beta-gallium(II) selenide, isolated sheet, 4 layers
functional: DFT-LDA
electron affinity: 4.5 eV
expt.: GaSe (phase not stated): electron affinity = 3.35 eV

WGeSi (space group Cmcm)
functional: PET-MAD-S 1.6 (machine-learned potential)
lowest optical phonon frequency at Γ (imaginary shown as negative): 146.7 cm^-1